formula; space group; system; method; remark; m_e* [m_e]
calcite CaCO3; R-3c; +0.75% shear strain between [1-100] and [0001]; GGA-PBE; doubtful; 1.81
ordered Cd0.5Zn0.5Te; P3m1; under uniaxial strain of -0.8% in the [1-100] direction; GGA-PBE; -; 0.08